| formula | symmetry | system | method | non-dissociative H$_2$O adsorption energy with the r2SCAN functional [eV] |
|---|---|---|---|---|
| Y3Ni8Ge8 | I4/mmm | (001) surface | r2SCAN meta-GGA | -0.16 |
| SrLa$_2$Sb$_5$Se$_4$S$_8$ | P1 | (100) facet | r2SCAN meta-GGA | -0.89 |